Within r2SCAN on HSE06 geometries, a complex of a substitutional Hf impurity at the Si site and H in an interstitial position ($\mathrm{Hf_{Si}}$–$\mathrm{H_{i}}$) in low quartz (silica) (charge 0, spin 1/2, about C1 symmetry, nucleus: Si with 4 O at 1.60 to 1.62 Å, 3.7 Å from the atom with the most spin) (remark: this charge is never the stable one) is found to have a net unpaired spin inside the atomic Voronoi polyhedron of 0.003 electrons.
An O atom (bonded to 1 In, 1 Ga and 2 Zn; 2.50 Å from the defect) at an O vacancy holding one H (charge +1; as H on metal; the missing O was bonded to 3 In and 1 Zn; nearest metals Zn at 2.1 Å, In at 2.1 Å, In at 2.6 Å, In at 2.8 Å and Ga at 3.0 Å) in amorphous InGaZnO4 was studied in r²SCAN (remark: not checked against measurements; a learned potential made the glass; the structure isn't a minimum in HSE06; without the cell's charged background, about 0.2 eV higher per unit of positive charge; with the core hole its sign may differ), where its O 1s binding energy shift in the initial-state approximation, relative to the O mean in the pristine film equals 0.12 eV and its initial-state ΔBE(O 1s) vs. the same atom without the defect equals 0.03 eV.
the reaction C2H5* → C2H4* + H* on Ru(0001) was studied in optB88-vdW//rev-vdW-DF2 (remark: not checked against measurements), where its reaction energy for separately adsorbed reactants and products equals -0.34 eV.